Calculated properties

Within scalar-relativistic Hartree-Fock, a free pair of neutral yttrium and tungsten atoms (lowest electronic state found, spin-unrestricted) (remark: unlike r2SCAN's) is found to have a net number of unpaired spins (0.35 Å apart) of 5, a net number of unpaired spins (1.6 Å apart) of 3, a net number of unpaired spins (1.8 Å apart) of 3 and a net number of unpaired spins (2.2 Å apart) of 5. Within scalar-relativistic r²SCAN, an isolated pair of neutral Cl and Ir atoms (lowest electronic state found, spin-unrestricted) is found to have a net number of unpaired spins (0.3 Å apart) of 0.00, a net number of unpaired spins (0.35 Å apart) of 0.00, a net number of unpaired spins (0.4 Å apart) of 0.00, a net number of unpaired spins (0.45 Å apart) of 0.00, a net number of unpaired spins (0.5 Å apart) of 0.00 and a net number of unpaired spins (0.6 Å apart) of 0.00. Within scalar-relativistic Hartree-Fock, a free pair of neutral manganese and technetium atoms (lowest electronic state found, spin-unrestricted) (remark: unlike r2SCAN's) is found to have a net number of unpaired spins (1 Å apart) of 0.00 and a net number of unpaired spins (1.1 Å apart) of 0.00. a free pair of neutral chlorine and titanium atoms (lowest electronic state found, spin-unrestricted) was studied in scalar-relativistic r²SCAN (remark: spin-contaminated, so the true ground state's may differ), where its net number of unpaired spins (0.45 Å apart) equals 1 and its net number of unpaired spins (0.7 Å apart) equals 1. Within scalar-relativistic Hartree-Fock, a free pair of neutral cobalt and cesium atoms (lowest electronic state found, spin-unrestricted) (remark: unlike r2SCAN's) is found to have a net number of unpaired spins (0.4 Å apart) of 2, a net number of unpaired spins (0.5 Å apart) of 2, a net number of unpaired spins (0.7 Å apart) of 2, a net number of unpaired spins (1.4 Å apart) of 2, a net number of unpaired spins (1.5 Å apart) of 2 and a net number of unpaired spins (1.6 Å apart) of 2. an isolated pair of neutral Ag and La atoms (lowest electronic state found, spin-unrestricted) was studied in scalar-relativistic LDA (remark: unlike r2SCAN's), where its net number of unpaired spins (0.6 Å apart) equals 4. Within scalar-relativistic r²SCAN, a free pair of neutral niobium and hafnium atoms (lowest electronic state found, spin-unrestricted) is found to have a net number of unpaired spins (0.35 Å apart) of 5, a net number of unpaired spins (0.4 Å apart) of 1, a net number of unpaired spins (0.45 Å apart) of 1, a net number of unpaired spins (0.5 Å apart) of 1, a net number of unpaired spins (0.6 Å apart) of 1 and a net number of unpaired spins (0.7 Å apart) of 1. an isolated pair of neutral Ge and In atoms (lowest electronic state found, spin-unrestricted) was studied in scalar-relativistic r²SCAN, where its net number of unpaired spins (1.5 Å apart) equals 1, its net number of unpaired spins (1.6 Å apart) equals 1, its net number of unpaired spins (1.8 Å apart) equals 1, its net number of unpaired spins (2 Å apart) equals 3, its net number of unpaired spins (2.2 Å apart) equals 3 and its net number of unpaired spins (2.4 Å apart) equals 3.